DFT results

Task: estimate the DD-RSH-CAM result for a neutral In-on-Al antisite defect (InAl) (site 2 of 4) in InAl3P4 in P-4m2 (32-atom cell).
Answer: calculated widest gap near the Fermi level 2.099 eV and calculated gap between filled and empty levels 2.099 eV

Task: estimate the r²SCAN result for Sb substituting for S (site 1 of 2) in Cu2Ga2S3Te in C2 (1 in 12).
Answer: calculated widest gap near the Fermi level 0.345 eV and calculated gap between filled and empty levels 0.000 eV

Q: What does HSE06 give for the neutral Sc vacancy (VSc) (site 2 of 6) in YSc6GaN8 in Pmm2 (32-atom cell)?
A: The calculated widest gap near the Fermi level is 1.147 eV and the calculated gap between filled and empty levels is 0.000 eV.

Q: What does HSE06 give for K2ThSnSe4 in P2/m?
A: The calculated widest gap near the Fermi level is 1.766 eV and the calculated gap between filled and empty levels is 1.766 eV.

Task: estimate the PBE0-1/3 result for H substituting for F in Cs2NaAlF6 in Fm-3m (1 in 24).
Answer: calculated widest gap near the Fermi level 8.355 eV and calculated gap between filled and empty levels 8.355 eV

Q: What does N12-SX give for the neutral S vacancy (VS) (site 2 of 4) in a sheet of ScPS4 (scandium thiophosphate) (36-atom cell)?
A: The calculated widest gap near the Fermi level is 2.468 eV and the calculated gap between filled and empty levels is 2.468 eV.

Q: What does HSE06 give for the neutral F vacancy (VF) in CsAgPbF6 in P312 (27-atom cell)?
A: The calculated widest gap near the Fermi level is 2.167 eV, the calculated gap between filled and empty levels is 2.167 eV, the net spin moment of the cell is 1 μB and the largest spin moment on one atom is 0.613 μB.

Task: estimate the HSE06 result for a neutral Ga-on-As antisite defect (GaAs) (site 3 of 4) in Ga6AlAs7 in Imm2 (28-atom cell).
Answer: calculated widest gap near the Fermi level 0.421 eV and calculated gap between filled and empty levels 0.000 eV

Q: What does HSE06 give for wurtzite-stannite Ag2ZnGeS4?
A: The calculated widest gap near the Fermi level is 1.898 eV and the calculated gap between filled and empty levels is 1.898 eV.
As measured, Ag2ZnGeS4 (phase not stated) has a band gap of 2.5 eV (powder).

Task: estimate the PBEsol result for Cu substituting for B in zinc-blende BP (6.25% Cu).
Answer: calculated widest gap near the Fermi level 0.630 eV and calculated gap between filled and empty levels 0.000 eV
Measurements on undoped BP (F-43m) find a band gap of 2.1 eV (indirect).

Task: estimate the HSE06 result for CdZn7S6Te2 in Cm.
Answer: calculated widest gap near the Fermi level 1.732 eV and calculated gap between filled and empty levels 1.732 eV

Q: What does DD-r2SCANH give for RbScTl2Cl6 in R3?
A: The calculated widest gap near the Fermi level is 6.257 eV and the calculated gap between filled and empty levels is 6.257 eV.